Task: estimate the transition-state theory on rev-vdW-DF2//r2SCAN+rVV10 (no better than guessing on published processes) result for the initial uptake of tetrakis(dimethylamido)hafnium with no inhibitor on bare W(110) versus hydroxylated wurtzite ZnO(0001), with 5.6 bridging OH per nm² (P<sub>prec</sub> = 10 Pa) (remark: this method missed its lab check on sticking probabilities; first steps on ideal surfaces, not a film's selectivity; this approach missed its lab check on selectivity; uptake on W(110) may be too high; uptake on ZnO may be too high).
Answer: base-10 logarithm of the uptake rate on W(110) relative to ZnO at 150 °C 0.0, base-10 logarithm of the uptake rate on W(110) relative to ZnO at 250 °C 0.0 and base-10 logarithm of the uptake rate on W(110) relative to ZnO at 350 °C 0.0